Relaxed structures from a DFT study of Rh(CO)2 adsorbed on Rh(111) precovered with 2.5 I per nm²

They can include metastable forms and reference structures, such as a clean host or a free molecule. Learned potentials proposed many of the starting structures, and made any amorphous part.

A slab (C2I4O2Rh101), relaxed in rev-vdW-DF2 with the first 50 atoms held:
109
Lattice="13.4753 0 0 -6.7377 11.67 0 0 0 22.5" pbc="T T F"
Rh 0 1.556 6
Rh 2.695 1.556 6
Rh 5.39 1.556 6
Rh 8.085 1.556 6
Rh 10.78 1.556 6
Rh -1.347 3.89 6
Rh 1.348 3.89 6
Rh 4.043 3.89 6
Rh 6.738 3.89 6
Rh 9.433 3.89 6
Rh -2.695 6.224 6
Rh 0 6.224 6
Rh 2.695 6.224 6
Rh 5.39 6.224 6
Rh 8.085 6.224 6
Rh -4.043 8.558 6
Rh -1.347 8.558 6
Rh 1.348 8.558 6
Rh 4.043 8.558 6
Rh 6.738 8.558 6
Rh -5.39 10.892 6
Rh -2.695 10.892 6
Rh 0 10.892 6
Rh 2.695 10.892 6
Rh 5.39 10.892 6
Rh 1.348 0.778 8.2
Rh 4.043 0.778 8.2
Rh 6.738 0.778 8.2
Rh 9.433 0.778 8.2
Rh 12.128 0.778 8.2
Rh 0 3.112 8.2
Rh 2.695 3.112 8.2
Rh 5.39 3.112 8.2
Rh 8.085 3.112 8.2
Rh 10.78 3.112 8.2
Rh -1.347 5.446 8.2
Rh 1.348 5.446 8.2
Rh 4.043 5.446 8.2
Rh 6.738 5.446 8.2
Rh 9.433 5.446 8.2
Rh -2.695 7.78 8.2
Rh 0 7.78 8.2
Rh 2.695 7.78 8.2
Rh 5.39 7.78 8.2
Rh 8.085 7.78 8.2
Rh -4.043 10.114 8.2
Rh -1.347 10.114 8.2
Rh 1.348 10.114 8.2
Rh 4.043 10.114 8.2
Rh 6.738 10.114 8.2
Rh 5.388 0.013 10.337
Rh 10.78 0.002 10.37
Rh -1.347 2.339 10.382
Rh 1.342 2.327 10.373
Rh 4.047 2.337 10.384
Rh 6.729 2.325 10.366
Rh 9.444 2.323 10.368
Rh -2.692 4.669 10.363
Rh -0.002 4.67 10.362
Rh 2.697 4.665 10.363
Rh 5.384 4.668 10.36
Rh 8.084 4.673 10.374
Rh -4.038 7.002 10.38
Rh -1.348 7.009 10.365
Rh 1.348 6.993 10.384
Rh 4.041 7.003 10.363
Rh 6.73 6.999 10.381
Rh -2.708 9.348 10.4
Rh -0.001 9.337 10.359
Rh 2.69 9.339 10.359
Rh 5.393 9.342 10.39
Rh 8.084 9.334 10.361
Rh -4.037 11.662 10.373
Rh 1.351 11.669 10.352
Rh 6.736 11.668 10.364
Rh 2.681 1.57 12.52
Rh 1.348 3.876 12.523
Rh 6.748 3.868 12.525
Rh 9.406 3.875 12.529
Rh 1.342 8.541 12.518
Rh -1.341 8.574 12.533
Rh 4.02 8.586 12.528
Rh -5.395 10.901 12.524
Rh -0.015 10.861 12.528
Rh 0.042 1.577 12.561
Rh 5.371 1.561 12.567
Rh 8.079 1.599 12.595
Rh 10.761 1.591 12.555
Rh 4.046 3.841 12.566
Rh -1.349 3.876 12.554
Rh -2.721 6.235 12.55
Rh 5.399 6.23 12.552
Rh 8.077 6.173 12.563
Rh 0.033 6.251 12.559
Rh 2.664 6.252 12.56
Rh -4.018 8.573 12.559
Rh 6.693 8.576 12.559
Rh 2.679 10.875 12.647
Rh 5.368 10.852 12.566
Rh -2.725 10.899 12.688
C 8.078 0.03 13.889
I 12.151 0.77 14.709
I 4.014 5.434 14.714
I -1.339 5.463 14.719
I 8.063 7.781 14.71
C -2.99 11.207 14.675
Rh -1.119 11.601 14.677
O 7.75 0.096 15.088
O -3.868 11.138 15.47

A slab (C2I4O2Rh101), relaxed in rev-vdW-DF2 with the first 50 atoms held:
109
Lattice="13.4753 0 0 -6.7377 11.67 0 0 0 22.5" pbc="T T F"
Rh 0 1.556 6
Rh 2.695 1.556 6
Rh 5.39 1.556 6
Rh 8.085 1.556 6
Rh 10.78 1.556 6
Rh -1.347 3.89 6
Rh 1.348 3.89 6
Rh 4.043 3.89 6
Rh 6.738 3.89 6
Rh 9.433 3.89 6
Rh -2.695 6.224 6
Rh 0 6.224 6
Rh 2.695 6.224 6
Rh 5.39 6.224 6
Rh 8.085 6.224 6
Rh -4.043 8.558 6
Rh -1.347 8.558 6
Rh 1.348 8.558 6
Rh 4.043 8.558 6
Rh 6.738 8.558 6
Rh -5.39 10.892 6
Rh -2.695 10.892 6
Rh 0 10.892 6
Rh 2.695 10.892 6
Rh 5.39 10.892 6
Rh 1.348 0.778 8.2
Rh 4.043 0.778 8.2
Rh 6.738 0.778 8.2
Rh 9.433 0.778 8.2
Rh 12.128 0.778 8.2
Rh 0 3.112 8.2
Rh 2.695 3.112 8.2
Rh 5.39 3.112 8.2
Rh 8.085 3.112 8.2
Rh 10.78 3.112 8.2
Rh -1.347 5.446 8.2
Rh 1.348 5.446 8.2
Rh 4.043 5.446 8.2
Rh 6.738 5.446 8.2
Rh 9.433 5.446 8.2
Rh -2.695 7.78 8.2
Rh 0 7.78 8.2
Rh 2.695 7.78 8.2
Rh 5.39 7.78 8.2
Rh 8.085 7.78 8.2
Rh -4.043 10.114 8.2
Rh -1.347 10.114 8.2
Rh 1.348 10.114 8.2
Rh 4.043 10.114 8.2
Rh 6.738 10.114 8.2
Rh -0.003 0.022 10.39
Rh 10.784 0.002 10.353
Rh -1.341 2.332 10.379
Rh 1.344 2.335 10.356
Rh 4.049 2.326 10.374
Rh 6.737 2.33 10.363
Rh 9.431 2.332 10.373
Rh -2.684 4.666 10.399
Rh -0.011 4.662 10.367
Rh 2.686 4.662 10.366
Rh 5.385 4.678 10.372
Rh 8.085 4.668 10.356
Rh -4.04 6.999 10.365
Rh -1.341 6.994 10.384
Rh 1.341 6.994 10.367
Rh 4.025 6.992 10.389
Rh 6.732 7.003 10.361
Rh -2.696 9.33 10.361
Rh -0.008 9.337 10.392
Rh 2.7 9.326 10.373
Rh 5.391 9.333 10.364
Rh 8.08 9.331 10.387
Rh -4.042 11.663 10.351
Rh -1.345 11.668 10.363
Rh 1.344 11.668 10.361
Rh 2.703 1.537 12.527
Rh 10.762 1.533 12.521
Rh 1.383 3.864 12.463
Rh 4.045 3.875 12.52
Rh 6.732 3.906 12.526
Rh 9.4 3.888 12.521
Rh 8.07 6.199 12.525
Rh 1.35 8.577 12.525
Rh -5.383 10.893 12.521
Rh -2.719 10.909 12.525
Rh 2.712 10.886 12.525
Rh 5.368 10.905 12.529
Rh 5.349 1.579 12.566
Rh 8.122 1.579 12.56
Rh -2.723 6.199 12.56
Rh -0.016 6.236 12.572
Rh 2.687 6.201 12.586
Rh 5.386 6.175 12.566
Rh -4.083 8.587 12.555
Rh -1.321 8.586 12.564
Rh 4.002 8.582 12.568
Rh 6.765 8.582 12.553
Rh 0.004 10.857 12.56
Rh 0.006 1.503 12.736
Rh -1.416 3.901 12.679
C -1.601 3.856 14.62
I 6.743 0.791 14.703
C -0.019 1.357 14.69
Rh 0.331 3.345 14.696
I -2.743 7.814 14.713
I 5.405 7.802 14.705
I 1.343 5.917 14.926
O -0.156 0.628 15.609
O 11.161 3.996 15.554

A slab (C2I4O2Rh101), relaxed in rev-vdW-DF2 with the first 50 atoms held:
109
Lattice="13.4753 0 0 -6.7377 11.67 0 0 0 22.5" pbc="T T F"
Rh 0 1.556 6
Rh 2.695 1.556 6
Rh 5.39 1.556 6
Rh 8.085 1.556 6
Rh 10.78 1.556 6
Rh -1.347 3.89 6
Rh 1.348 3.89 6
Rh 4.043 3.89 6
Rh 6.738 3.89 6
Rh 9.433 3.89 6
Rh -2.695 6.224 6
Rh 0 6.224 6
Rh 2.695 6.224 6
Rh 5.39 6.224 6
Rh 8.085 6.224 6
Rh -4.043 8.558 6
Rh -1.347 8.558 6
Rh 1.348 8.558 6
Rh 4.043 8.558 6
Rh 6.738 8.558 6
Rh -5.39 10.892 6
Rh -2.695 10.892 6
Rh 0 10.892 6
Rh 2.695 10.892 6
Rh 5.39 10.892 6
Rh 1.348 0.778 8.2
Rh 4.043 0.778 8.2
Rh 6.738 0.778 8.2
Rh 9.433 0.778 8.2
Rh 12.128 0.778 8.2
Rh 0 3.112 8.2
Rh 2.695 3.112 8.2
Rh 5.39 3.112 8.2
Rh 8.085 3.112 8.2
Rh 10.78 3.112 8.2
Rh -1.347 5.446 8.2
Rh 1.348 5.446 8.2
Rh 4.043 5.446 8.2
Rh 6.738 5.446 8.2
Rh 9.433 5.446 8.2
Rh -2.695 7.78 8.2
Rh 0 7.78 8.2
Rh 2.695 7.78 8.2
Rh 5.39 7.78 8.2
Rh 8.085 7.78 8.2
Rh -4.043 10.114 8.2
Rh -1.347 10.114 8.2
Rh 1.348 10.114 8.2
Rh 4.043 10.114 8.2
Rh 6.738 10.114 8.2
Rh 2.692 -0.001 10.349
Rh -2.696 9.333 10.349
Rh -0.005 0.024 10.395
Rh 5.391 0.01 10.37
Rh 8.091 0 10.364
Rh 10.784 0.004 10.367
Rh 1.343 2.337 10.356
Rh 4.041 2.333 10.362
Rh 6.742 2.331 10.382
Rh 9.44 2.331 10.366
Rh 12.129 2.328 10.402
Rh -2.684 4.654 10.379
Rh -0.008 4.661 10.366
Rh 2.694 4.66 10.38
Rh 5.384 4.676 10.38
Rh 8.075 4.659 10.375
Rh -1.337 6.989 10.372
Rh 1.345 6.995 10.367
Rh 4.025 6.994 10.388
Rh 6.729 7.004 10.359
Rh 9.433 6.994 10.355
Rh 0.003 9.336 10.354
Rh 2.702 9.337 10.39
Rh 5.388 9.338 10.366
Rh 8.072 9.337 10.372
Rh 2.691 1.515 12.528
Rh 10.791 1.559 12.549
Rh 1.373 3.865 12.465
Rh 9.409 3.922 12.521
Rh 8.106 6.23 12.524
Rh -2.715 6.256 12.525
Rh -4.034 8.561 12.518
Rh -1.366 8.568 12.523
Rh 1.323 8.576 12.527
Rh -5.371 10.877 12.524
Rh -2.7 10.876 12.521
Rh -0.034 10.865 12.522
Rh 5.398 10.887 12.53
Rh 5.38 1.495 12.561
Rh 8.059 1.563 12.552
Rh 4.008 3.89 12.551
Rh 6.77 3.915 12.562
Rh 2.676 6.21 12.581
Rh 5.393 6.208 12.555
Rh -0.045 6.265 12.582
Rh 4.002 8.57 12.564
Rh 6.791 8.578 12.56
Rh 2.682 10.843 12.563
Rh 0.018 1.503 12.736
Rh -1.418 3.933 12.681
C -1.602 3.904 14.621
I 9.397 0.746 14.718
C -0.032 1.374 14.692
I 5.367 3.098 14.711
Rh 0.322 3.358 14.696
I 5.414 7.823 14.713
I 1.322 5.938 14.916
O -0.2 0.648 15.609
O -2.315 4.049 15.554

A slab (C2I4O2Rh101), relaxed in rev-vdW-DF2 with the first 50 atoms held:
109
Lattice="13.4753 0 0 -6.7377 11.67 0 0 0 22.5" pbc="T T F"
Rh 0 1.556 6
Rh 2.695 1.556 6
Rh 5.39 1.556 6
Rh 8.085 1.556 6
Rh 10.78 1.556 6
Rh -1.347 3.89 6
Rh 1.348 3.89 6
Rh 4.043 3.89 6
Rh 6.738 3.89 6
Rh 9.433 3.89 6
Rh -2.695 6.224 6
Rh 0 6.224 6
Rh 2.695 6.224 6
Rh 5.39 6.224 6
Rh 8.085 6.224 6
Rh -4.043 8.558 6
Rh -1.347 8.558 6
Rh 1.348 8.558 6
Rh 4.043 8.558 6
Rh 6.738 8.558 6
Rh -5.39 10.892 6
Rh -2.695 10.892 6
Rh 0 10.892 6
Rh 2.695 10.892 6
Rh 5.39 10.892 6
Rh 1.348 0.778 8.2
Rh 4.043 0.778 8.2
Rh 6.738 0.778 8.2
Rh 9.433 0.778 8.2
Rh 12.128 0.778 8.2
Rh 0 3.112 8.2
Rh 2.695 3.112 8.2
Rh 5.39 3.112 8.2
Rh 8.085 3.112 8.2
Rh 10.78 3.112 8.2
Rh -1.347 5.446 8.2
Rh 1.348 5.446 8.2
Rh 4.043 5.446 8.2
Rh 6.738 5.446 8.2
Rh 9.433 5.446 8.2
Rh -2.695 7.78 8.2
Rh 0 7.78 8.2
Rh 2.695 7.78 8.2
Rh 5.39 7.78 8.2
Rh 8.085 7.78 8.2
Rh -4.043 10.114 8.2
Rh -1.347 10.114 8.2
Rh 1.348 10.114 8.2
Rh 4.043 10.114 8.2
Rh 6.738 10.114 8.2
Rh 5.389 0.012 10.339
Rh 9.435 2.331 10.346
Rh 0.001 0.004 10.368
Rh 8.089 -0.001 10.351
Rh 10.778 0.005 10.356
Rh -1.342 2.341 10.384
Rh 1.352 2.328 10.363
Rh 4.044 2.332 10.402
Rh 6.727 2.324 10.365
Rh -2.69 4.669 10.361
Rh 0.006 4.668 10.374
Rh 2.692 4.664 10.378
Rh 5.382 4.665 10.359
Rh 8.082 4.675 10.372
Rh -4.039 7.003 10.376
Rh -1.346 7.009 10.363
Rh 1.348 6.991 10.387
Rh 4.038 6.999 10.364
Rh 6.731 6.998 10.378
Rh -5.39 9.34 10.357
Rh -2.706 9.348 10.398
Rh -0.001 9.336 10.358
Rh 2.69 9.339 10.361
Rh 5.394 9.332 10.372
Rh -4.032 11.667 10.388
Rh 10.781 1.56 12.517
Rh 6.755 3.863 12.525
Rh 9.41 3.863 12.526
Rh -2.724 6.235 12.541
Rh 5.404 6.239 12.545
Rh 1.347 8.544 12.518
Rh -1.337 8.573 12.531
Rh 4.028 8.597 12.528
Rh -5.421 10.887 12.518
Rh 0.005 10.857 12.524
Rh 5.359 10.891 12.53
Rh -0.045 1.528 12.573
Rh 2.7 1.553 12.567
Rh 5.383 1.552 12.569
Rh 8.093 1.595 12.596
Rh -1.38 3.859 12.555
Rh 1.337 3.892 12.561
Rh 4.069 3.857 12.559
Rh 8.078 6.172 12.557
Rh 0.026 6.253 12.562
Rh 2.666 6.258 12.567
Rh -4.022 8.571 12.554
Rh 6.687 8.589 12.559
Rh -2.719 10.886 12.696
Rh 2.71 10.884 12.651
C 8.112 0.037 13.894
I 1.299 2.27 14.738
I -1.388 5.498 14.715
I 4.06 5.483 14.719
I 8.055 7.776 14.701
C -2.909 11.027 14.706
Rh -1.081 11.581 14.672
O 7.777 0.099 15.09
O -3.727 10.831 15.543
